Computed values

| formula | space group | case | method | remark | result | measured |
|---|---|---|---|---|---|---|
| Nb2CSn MAX phase | P63/mmc | - | r2SCAN | - | density of states within about 0.2 eV of the Fermi level 0.402 states/eV per atom | - |
| PtCuAl₂ | P2/m | biaxially strained by -3% in the (001) plane | PBEsol | - | density of states within about 0.2 eV of the Fermi level 0.349 states/eV per atom; mean Fermi velocity 6.974 10⁵ m/s; energy relative to the unstrained cell 24.32 meV/atom; mean in-plane stress, positive in tension -9.736 GPa | - |
| Si₂CGe | P4̄m2 | - | PW91 | - | density of states within about 0.2 eV of the Fermi level 0.198 states/eV per atom; mean Fermi velocity 4.792 10⁵ m/s | - |
| rock-salt yttrium monobismuthide | Fm3̄m | - | r2SCAN | - | density of states within about 0.2 eV of the Fermi level 0.116 states/eV per atom | - |
| MoRu | P-6m2 | -1.2% biaxial strain in the (0001) plane | LDA | - | density of states within about 0.2 eV of the Fermi level 0.825 states/eV per atom; mean Fermi velocity 5.572 10⁵ m/s; energy relative to the unstrained cell 8.483 meV/atom; mean in-plane stress, positive in tension -8.342 GPa | - |
| WPt | R3̄m | - | r2SCAN | - | density of states within about 0.2 eV of the Fermi level 0.799 states/eV per atom; mean Fermi velocity 6.397 10⁵ m/s | - |
| TaZr₂W₄Al | P4/mmm | with the lattice vectors of TaNb₂W₄Al | PBEsol | - | density of states within about 0.2 eV of the Fermi level 0.992 states/eV per atom | - |
| 1T-platinum(IV) selenide | P3̄m1 | biaxially strained by -0.75% in the (0001) plane | r2SCAN | - | density of states within about 0.2 eV of the Fermi level 0.192 states/eV per atom; mean Fermi velocity 4.558 10⁵ m/s | - |
| CoFe | Pm3̄m | - | PBEsol | - | density of states within about 0.2 eV of the Fermi level 0.753 states/eV per atom; mean Fermi velocity 3.319 10⁵ m/s; spin polarisation near the Fermi level -64.65 %; shear modulus (Hill average) 98.91 GPa; Young's modulus (Hill average) 257.5 GPa; elastic constant C11 291.7 GPa | - |
| Sr₂TiNbO₆ | P4/mmm | biaxially strained by -2.4% in the (110) plane | LDA | - | density of states within about 0.2 eV of the Fermi level 0.183 states/eV per atom | - |
| NbTa | Cmmm | - | RPBE | - | density of states within about 0.2 eV of the Fermi level 1.363 states/eV per atom; mean Fermi velocity 5.487 10⁵ m/s | - |
| NbMoO₄ | - | sheet, strained +2.4% along both in-plane axes | LDA | - | density of states within about 0.2 eV of the Fermi level 0.307 states/eV per atom | - |
| diamond cubic elemental tin | - | biaxially strained by +1.5% in the (001) plane | WC | - | density of states within about 0.2 eV of the Fermi level 0.091 states/eV per atom | - |
| ZrPtNi₂Si₄ | Pm | shear strain of +4.5% between the [010] and [001] directions | r2SCAN | - | density of states within about 0.2 eV of the Fermi level 0.368 states/eV per atom; energy relative to the unstrained cell 5.839 meV/atom; shear stress 2.819 GPa | - |
| InBNAs | R3m | - | PBEsol | - | density of states within about 0.2 eV of the Fermi level 0.039 states/eV per atom; shear modulus (Hill average) 65.94 GPa; Young's modulus (Hill average) 167.4 GPa; elastic constant C11 225.2 GPa; elastic constant C12 66.21 GPa; elastic constant C13 54.27 GPa | - |
| AuHg₃ | Pm3̄m | - | PBE+D3(BJ) | - | density of states within about 0.2 eV of the Fermi level 0.416 states/eV per atom | - |
| Ti₂CdSi | Pmmm | - | PBE+SOC | - | density of states within about 0.2 eV of the Fermi level 0.904 states/eV per atom; mean Fermi velocity 2.409 10⁵ m/s | - |
| TaNb2C3 | Immm | -1.2% biaxial strain in the (100) plane | PBE | - | density of states within about 0.2 eV of the Fermi level 0.333 states/eV per atom; energy relative to the unstrained cell 6.731 meV/atom; mean in-plane stress, positive in tension -7.960 GPa | - |
| elemental iron | Fm3̄m | - | PBE | doubtful | density of states within about 0.2 eV of the Fermi level 1.620 states/eV per atom; mean Fermi velocity 3.771 10⁵ m/s; shear modulus (Hill average) 173.3 GPa; Young's modulus (Hill average) 432.1 GPa; elastic constant C11 425.0 GPa; elastic constant C12 213.9 GPa | Fe (Im-3m): Young's modulus = 207 GPa (ingot iron); Fe (bcc, Im-3m): shear modulus = 81.6 GPa |
| Au3Sn | Fm-3m | on the lattice of Au3Pb | LDA | - | density of states within about 0.2 eV of the Fermi level 0.209 states/eV per atom; mean Fermi velocity 11.34 10⁵ m/s | - |
| K₂AgTiF₆ | Fm3̄m | - | r²SCAN+rVV10 | doubtful: the average over energy may be far from the value at the Fermi level itself, and can even change the other way | density of states within about 0.2 eV of the Fermi level 1.017 states/eV per atom | - |
| cubic lanthanum iron oxide | Pm3̄m | - | LAK | - | density of states within about 0.2 eV of the Fermi level 0.194 states/eV per atom; spin polarisation near the Fermi level -11.07 %; largest spin moment on one atom 4.143 μB | LaFeO3 (Pnma): ordered moment = 4.6 μB (for Fe) |
| Ba₂PrSbO₆ | Fm3̄m | +2.4% (110) biaxial strain, out-of-plane dimension fixed | PBEsol | doubtful: the average over energy may be far from the value at the Fermi level itself, and can even change the other way | density of states within about 0.2 eV of the Fermi level 0.576 states/eV per atom | - |
| MoAsBr | P6̄m2 | - | rev-vdW-DF2 | - | density of states within about 0.2 eV of the Fermi level 0.993 states/eV per atom | - |